Simulation summary

With RPBE, we obtain for a gallium substitutional on manganese in MgMnSeTe (No. 6) (1 in 8) (remark: doubtful: the moment doesn't fit the electron count, so bands are partly filled on this k-mesh) a total spin magnetic moment of the cell of 5.029 μB and a maximum site-projected spin moment of 4.474 μB.